AgAlSSe (R3m), +3% biaxial strain in the (0001) plane by revPBE+D3(BJ) (remark: without LO-TO splitting) → highest zone-center phonon frequency 523 cm-1
half-Heusler HfNiPb by PET-OMat-S (machine-learned potential) (remark: without LO-TO splitting) → highest zone-center phonon frequency 204 cm-1